compound; symmetry; system; functional; lattice thermal conductivity along c at 600 K by the Boltzmann equation in HSE06 [W/(m K)]
GaSiO3; P-31m, trigonal; temperature: 600; hybrid DFT (HSE06); 12.48